[PBEsol ΔSCF on r2SCAN+rVV10 geometries] p(2×1)-O/Mo(110) (0.5 ML, threefold hollow), C atom (bonded to H and 2 C, and to 2 Mo of the surface) of intact adsorbed (benzene)(1,3-cyclohexadiene)ruthenium, coverage 0.89 per nm² (remark: its lab check passed, but had no case like this; partly dissociated, with a bond stretched by over 18%; at best metastable, as a reacted form is lower): carbon 1s electron binding energy below the Fermi level after calibration against a single experimental peak = 284.23 eV
[HSE06 on r2SCAN geometries] rearranged form of amorphous SiO2 with F, one impact of a neutral 15 eV Ar atom, incident along the normal, aimed at a point 0.1 Å from the middle of the widest gap between the top atoms, on a line that passes 1.84 Å from F 0.5 Å below the top and 1.56 Å from O 1.2 Å below the top, slab at 0 K, at the moment of the greatest force on the projectile (remark: not checked against measurements; one trajectory, not a mean; a learned potential made the glass): relative potential energy (reference: substrate at rest, projectile far from the surface) = 7.87 eV
[HSE06 on r2SCAN geometries] amorphous In-Ga-Zn oxide (In:Ga:Zn = 1:1:2), Zn atom (bonded to 4 O; 2.59 Å from the defect) at interstitial H (charge -1; as H on metal; nearest metals Zn at 1.6 Å, Zn at 1.9 Å, Zn at 2.6 Å, Ga at 2.8 Å and Zn at 3.2 Å) (remark: such values missed their lab check; a learned potential made the glass; usually not the lowest form at this charge): ⁶⁷Zn quadrupolar coupling constant C_Q = -15.2 MHz
[r2SCAN on r2SCAN+rVV10 geometries] amorphous InGaZnO4 with 6.9 OH per nm², Si atom (in ClHSi; bonded to H and Cl, and to 2 O of the surface) of the adsorbed product of the step O-H* + O-SiHCl2* → (O)2SiHCl* + HCl (earlier: SiHCl3 binds at O-H and loses Cl as HCl), coverage 0.86 per nm² (remark: one small patch, and a learned potential made the glass; the surface is metastable, as it has a lower form; the product may have lower forms): Q_Bader of Si (ground state) = 3.00 e, Bader charge of Si with the core hole (hole charge included) = 2.75 e, core-hole-induced increase in the adsorbate's Bader electron count (overestimates CT) = 0.48
[HSE06 on r2SCAN+rVV10 geometries] free-standing (100) slab of monoclinic (P21/c) HfO2 with 6 cation layers, with 1 H2O taken up on each face per 27 Å² cell (remark: not checked against measurements; sensitive to the arrangement of H; the k-mesh can miss a band edge): electron affinity measured from the bulk EC to the mean of the two surface vacuum levels = 2.04 eV
[optB88-vdW//rev-vdW-DF2] splitting of surface-bound CH2N into surface-bound HCN and one hydrogen adatom on the molybdenum/silicon-terminated (110) face of tetragonal MoSi2 (remark: the same calculation in rev-vdW-DF2 missed its lab check): activation energy from the adsorbed reactant = 1.09 eV
[r2SCAN meta-GGA] single N-for-O substitution in an amorphous oxide with cation composition In:Ga:Zn = 10:1:1, at an O site originally bonded to In at 2.15 Å, In at 2.15 Å, In at 2.21 Å, In at 2.21 Å (remark: a learned potential made the glass; not checked against measurements, and a related check on crystals missed; one site in one model): incorporation energy of ½N2 into the O vacancy (initial charge 0, final charge -1, Fermi energy at the CBM, negative if exothermic) = 0.16 eV, incorporation energy of ½N2 into the O vacancy (initial charge +2, final charge -1, Fermi energy at the CBM, negative if exothermic) = 0.25 eV
[r2SCAN+rVV10] a free-standing (001) film of 8 cation layers cut from polar orthorhombic (Pca21) Hf0.5Zr0.5O2, polar axis c, Hf and Zr in alternate planes, with 2 H2O taken up on each face and 1 × (H⁺ taken off on the positive face and H⁺ added on the negative face) per 26 Å² cell (remark: not checked against measurements): E_surf (mean of both faces, relative to the crystal and free H2O at 0 K) = -0.19 J m-2, energy measured from the monoclinic (P21/c) bulk and a reservoir of free H2O at 0 K = -0.1 meV per cation, ΔE_bulk of the parent phase relative to the m-phase (P21/c) = 39.3 meV per cation
[harmonic transition-state theory on r2SCAN+rVV10//rev-vdW-DF2] TiBr4(ads) + AlCl2(ads) → AlBrCl2(ads) + TiBr3(ads) on Al-terminated γ-TiAl(110) (remark: the same calculation in rev-vdW-DF2 missed its lab check on barriers; the slab's lower magnetic state isn't used): log10 of the site-normalized forward rate constant in s⁻¹ at unit coverages, 200 °C = 8.4, log10 of the site-normalized forward rate constant in s⁻¹ at unit coverages, 300 °C = 9.1, log10 of the site-normalized forward rate constant in s⁻¹ at unit coverages, 400 °C = 9.5
[r2SCAN+rVV10 on r2SCAN geometries] gold (Fm-3m, cubic), cleavage along a (111) plane doped with Sn at Au sites, 3.39 Sn per nm² or 1 per 4 primitive cells of the plane, neutral cell, cut between atomic planes 2.38 Å apart (remark: not checked against measurements): ideal work of separation to form two relaxed surfaces = 2.00 J m-2
[HSE06 (relaxed in HSE06)] an O vacancy in amorphous Ga2O3, 180-atom sample no. 2 (remark: a learned potential made the glass; not checked against measurements): percolation barrier for migration, referenced to the deepest site, charge +2 = 1.84 eV
[r2SCAN+rVV10] ZrO2 (polar orthorhombic, No. 29) doped with Y on 12.5% of cation sites and F on 6.25% of anion sites, stress-free, one quasi-random Zr28Y4O60F4 cell, uniform polarization reversal with the polar and spacer layers swapping roles: mean anion displacement relative to the cations = 0.551 Å, path-averaged effective charge of an anion = -1.91 e
[r2SCAN meta-GGA] tetragonal (P42/nmc) HfO2 with uncompensated O vacancies on 1.56% of the O sites, clamped to the polar phase's (001) plane at -2% biaxial strain, in its own lowest orientation, Hf32O63 cell (remark: not checked against measurements): short lattice constant of the pseudocubic cell = 4.929 Å, intermediate pseudocubic lattice constant = 5.140 Å, largest of the three pseudocubic cell lengths = 5.216 Å
[HSE06 (relaxed in HSE06)] Cl_i defect in amorphous In-Ga-Zn oxide, cation ratio In:Ga:Zn = 1:1:4, at a site where it rests at charge -1 as a chloride ion, with Cl bonded to Zn at 2.31 Å, Zn at 2.71 Å, Fermi level at the conduction band minimum, against ½Cl2 (remark: a learned potential made the glass; not checked against measurements; one site in one model): formation energy in charge state -1 = -1.37 eV
[DFT (PBEsol)] monoclinic (P21/c) HfO2 with Ca on 3.12% of the cation sites and compensating vacancies on 1.56% of the O sites, clamped to the polar phase's (001) plane at -1% biaxial strain, in its own lowest orientation, one quasi-random Hf31CaO63 cell (remark: not checked against measurements): theoretical bandgap energy (counting any defect levels) = 3.87 eV
[r2SCAN+rVV10] bare buckled-dimer Si(100)-p(2×2) surface, band of the symmetric C-H stretch of CH3 bonded to N (the higher in wavenumber of 2 such; one mode per cell) at the reacting site after the step Hf(NEtMe)4 → Hf(NEtMe)3* + NEtMe*, 1.2 nm² cell (remark: not checked against measurements; this method's intensities are noisy on Si and Ge, and weak ones by twofold or more; the product may have lower forms): infrared band strength per cell for out-of-plane polarisation = 0.1 km/mol
[DD-r2SCAN] wurtzite aluminium nitride, point defect Co_Al, in its lowest form at each charge (remark: not checked against measurements): minimum principal component of the elastic dipole tensor, charge state +1, Fermi level at the valence band maximum (positive for expansion) = -1.8 eV, P2 (principal elastic dipole components ordered P1 ≤ P2 ≤ P3, positive = expansive), q = +1, EF = E_VBM = -1.8 eV, largest principal value of the elastic dipole tensor in charge state +1 with the Fermi level at the VBM (positive for lattice expansion) = 7.3 eV
[RPBE//r2SCAN+rVV10] pristine wurtzite ZnO(10-10), reaction Zn* + 2 HCl(g) + 2 PMe3(g) → Zn vacancy holding 2 H + ZnCl2(PMe3)2(g) at a top Zn atom (originally bonded to 3 O), 1.34 nm² cell (remark: not checked against measurements): net reaction energy per atom removed = -2.85 eV
[scalar-relativistic r2SCAN] Cr + Y system (two neutral atoms in free space), lowest electronic state found, the interaction energy over the bare nuclei's repulsion (remark: not checked against measurements): screening function of the repulsive pair potential at 0.6 Å = 0.0395, screening function of the repulsive pair potential at 0.7 Å = 0.0272, screening function of the repulsive pair potential at 0.8 Å = 0.0181, screening function of the repulsive pair potential at 0.9 Å = 0.0120, screening function of the repulsive pair potential at 1 Å = 0.00820, screening function of the repulsive pair potential at 1.1 Å = 0.00553
[scalar-relativistic PBE0] an isolated pair of neutral Cd atoms, lowest electronic state found, spin-unrestricted (remark: unlike r2SCAN's): difference between the numbers of majority- and minority-spin electrons at 0.6 Å = 2
[HSE06 ΔSCF] SiO2-on-silicon system with (110) substrate orientation, Si atom (bonded to 1 O at 1.88 Å and 3 Si at 2.34 to 2.37 Å; 2.5 Å from the defect's centre; 0.8 Å into the Si from the interface) at interstitial H (charge +1; 1.3 Å into the amorphous SiO2 from the interface) in a stack (remark: atoms' shifts narrowly missed their lab check; one small model of the interface; the frozen core made Si's shifts 12% too large in test molecules): change in the same atom's Si 2p binding energy on introducing the defect = 0.86 eV
[DFT-LDA] a (111) superlattice of perovskite SrTiO3 and SrHfO3, 3 and 1 cation planes in turn, stress-free (remark: not checked against measurements): formation energy relative to 0.75 perovskite SrTiO3 + 0.25 perovskite SrHfO3 = 59.6 meV per formula unit
[r2SCAN meta-GGA] S_Co substitution at the Σ11 (113)[1-10] STGB in CaF2-type CoSi2, 1.07 solute atoms per nm²: shortest S–Si interatomic distance = 2.18 Å, shortest S–Co interatomic distance = 2.23 Å, expansion normal to the boundary relative to the clean boundary = 0.09 Å
[optB88-vdW//rev-vdW-DF2] the reaction Ru(Cp)* → Ru* + (Cp)* on Ru(10-11) (remark: the same calculation in rev-vdW-DF2 missed its lab check; the saddle has no imaginary mode on a rigid slab; the barrier may be too low, as DFT didn't follow the whole path; DFT didn't follow the whole path): activation energy from the adsorbed reactant = 0.83 eV
[ωB97M-V/SMD//B3LYP-D4] Si-N bond breaking by H2O (aqueous, Si3N4 cluster model Si(NH2)2F-NHSiH3), 2 further explicit waters, in pure water, associative path (remark: this method missed its lab check; ωB97M-V's Si-N barriers are far below those from measured etch rates): Gibbs free energy of activation ΔG‡ at 25 °C for the greatest climb from the reactants or any previously reached minimum = 67.5 kJ/mol, log10(k_Eyring/s⁻¹) per bond at 25 °C in pure water = 1.0
[r2SCAN+rVV10] sphalerite-type Ga0.75Sc0.25N with La occupying 8.33% of the cation sublattice, stress-free, one quasi-random Ga32Sc12La4N48 cell (remark: not checked against measurements): lattice constant a = 4.668 Å
[rev-vdW-DF2] CH3C(CH2)(CH3)NH2 on the (111) surface of iridium (remark: this method missed its lab check): formation energy (gas-phase references: CH4, NH3, H2) = 1.30 eV
[r2SCAN + a Boltzmann size-effect model] Pd2 Si2 Y1 (I4/mmm, tetragonal), (101) top surface, current along [010], single crystal with fully diffuse surfaces (remark: not checked against measurements; its bulk resistivity comes from a calculation that missed its lab check): film resistivity ρ at t = 5 nm, T = 295 K = 38.0 μΩ-cm, film resistivity ρ at t = 10 nm, T = 295 K = 29.1 μΩ-cm, film resistivity ρ at t = 20 nm, T = 295 K = 24.5 μΩ-cm
[LAK + Landauer transport] P substituting for Cu at the (211) twin boundary in θ-CuAl2, 2.71 solute atoms per nm² (remark: the same calculation in r2SCAN missed its lab check on pure metals' clean boundaries; may include another fault beside the boundary; may not be converged): additional specific resistance due to the solute = 0.111 fΩ m², RA product = 1.06 fΩ m², mean electron reflection probability = 49.7 %, specific Landauer conductance (per unit area) = 0.4691 ×10¹⁵ S/m²
[TASK on r2SCAN geometries] heavily scandium-doped ZnO (P63mc, 2.78% of the zinc replaced, 1.2×10²¹ dopant atoms/cm³), periodic array of neutral dopants, at the undoped r2SCAN lattice, no spin-orbit coupling (remark: the same calculation in HSE06 missed its lab check): Fermi level position above the VBM = 3.192 eV, energy upshift ΔE of the fundamental absorption edge = 1.266 eV, electron optical effective mass = 0.464 m_0, unscreened plasma frequency = 1.87 eV
[a collision-limit estimate on CCSD(T)//PBE0-D3(BJ)] the gas-phase reaction Zr(SiH3)(OMe)3 → Zr(OMe)3 + SiH3 (remark: not checked against measurements): log10 of the upper limit to the high-pressure-limit rate constant (s⁻¹) at 200 °C = -10.0, log10 of the upper limit to the high-pressure-limit rate constant (s⁻¹) at 300 °C = -5.0, log10 of the upper limit to the high-pressure-limit rate constant (s⁻¹) at 400 °C = -1.5
[RPBE] single Al adatom at an In-substituted B-type step of Al(111), with every second edge atom replaced by In (remark: the same calculation in r2SCAN+rVV10 missed its lab check on barriers; the adatom is metastable, as it's lower once it enters or rearranges the surface; the added element's arrangement is assumed): energy barrier for adatom hops across the upper terrace = 0.069 eV, activation energy for adatom hopping along the foot of the step = 0.236 eV, energy barrier for an adatom at the upper step edge to hop down to the lower terrace = 0.476 eV, ES barrier for descent by hopping, E_saddle(step) − E_saddle(terrace) = 0.407 eV, exchange barrier for interlayer transport down the step, measured from the upper-edge site = 0.112 eV, excess energy of the exchange-descent transition state over the terrace-diffusion transition state = 0.043 eV